DFT results

formula & space group & system & functional & remark & result \\
\hline
moganite (SiO2) & C2/c & - & DFT-r2SCAN & - & a 13.79 Å; lattice constant b 4.867 Å; cell parameter along the c axis 8.715 Å \\
IrPdSi2 & P21/m & - & PET-OMat-S (machine-learned potential) & - & formation energy -0.64 eV/atom \\
Sc$_2$Pt$_9$Zn & P4/mmm & neutral interstitial H, 24-atom supercell & DFT-PBEsol & - & density of states within about 0.4 eV of the Fermi energy 0.600 states/eV per atom \\
Li3Tl & Fm-3m & Sn substituting for Tl, 1 in 8 & MS1 & doubtful: it includes the strain energy of another functional's geometry & substitution energy -0.45 eV \\
Zr$_2$O & P$\bar{3}$1m & neutral vacancy on the O sublattice (site 1 of 2), 27-atom simulation cell, Zr-rich chemical potentials & DFT-r2SCAN & - & defect formation enthalpy ΔH$_f$ 0.07 eV \\
LaPdGa & P31m & In on the Ga site, 1 in every 9 substituted & DFT-HSE06 & - & density of states within about 0.4 eV of the Fermi energy 0.515 states/eV per atom \\
MgAg$_2$InF$_7$ weberite & - & - & r²SCAN+D3(BJ) & - & calculated largest energy gap near the Fermi level 1.846 eV; calculated energy separation between the highest filled and lowest empty states 1.846 eV \\
Mn2Cl2BrI & Cm & - & PBEsol+DMFT & - & largest screened d-shell local moment in the paramagnetic phase 4.879 μ_B; largest instantaneous d-shell magnetic moment 4.891 μ_B \\
Co$_3$Sn$_4$(0001) & R$\bar{3}$m & 8.8 Å thin film & DFT-r2SCAN & - & average nearest-neighbor distance 2.515 Å; geometric slab thickness excluding atomic radii 6.850 Å; smallest interatomic separation 2.431 Å \\
MnCuGa(11$\bar{2}$0) & P$\bar{6}$m2 & 6.1 Å thin film & DFT-PBEsol & - & surface energy γ 1.72 J/m² \\
Zr$_4$PdAg(101) & P4/mmm & 12.6 Å thin film & DFT-r2SCAN & - & average nearest-neighbor distance 2.896 Å; geometric slab thickness excluding atomic radii 11.43 Å; smallest interatomic separation 2.755 Å \\
MoPt$_6$Ni$_5$ & Cmmm & neutral Pt-on-Ni antisite (site 3 of 3), pure-element reservoirs, 36-atom supercell & GAM & doubtful: it includes the strain energy of another functional's geometry & defect formation enthalpy ΔH$_f$ 0.43 eV \\
ScAgGa & - & (100) thin film, approximately 9 Å in thickness, {11-20}-oriented in the parent hexagonal frame, magnesium in place of the outermost silver & DFT-PBEsol & - & average nearest-neighbor distance 2.727 Å; thickness excluding van der Waals radii 7.464 Å; substituent–host NN distance in the slab 2.796 Å \\
Ba$_3$Fe$_2$SnO$_9$ & P4/mmm & Zn on the Fe site, 1 in every 4 substituted & DFT-r2SCAN & - & substitution energy 1.33 eV \\
Sc$_2$RuIr & - & (110) thin film, thickness ~9 Å, Pt replacing the outermost Ir atoms & DFT-r2SCAN & - & density of states within about 0.2 eV of the Fermi energy 0.632 states/eV per atom \\
Pb$_2$ScBiO$_6$ & R$\bar{3}$ & - & DFT-PBEsol & - & mean high-frequency relative permittivity 6.822; isotropically averaged refractive index n(λ → ∞) 2.612 \\